According to GGA-PBE, In₂GaTe₃ [Immm] has an electronic DOS in a window of about ±0.4 eV centered on the Fermi energy of 0.410 states/eV per atom.
At the WC level, a substitutional titanium impurity at the aluminum site (Ti_Al) in Hf₂ZrAl [Pmm2] (doped with 25% titanium) shows an electronic DOS in a window of about ±0.4 eV centered on the Fermi energy of 0.968 states/eV per atom.
At the BLYP level, a neutral W vacancy in TaW [Pm-3m] (32-atom cell) shows an electronic DOS in a window of about ±0.4 eV centered on the Fermi energy of 0.766 states/eV per atom.
At the r²SCAN level, a substitutional niobium impurity at the titanium site (Nb_Ti) in TiMoSe₄ [P6̄m2] (doped with 25% niobium) shows an electronic DOS in a window of about ±0.4 eV centered on the Fermi energy of 0.331 states/eV per atom.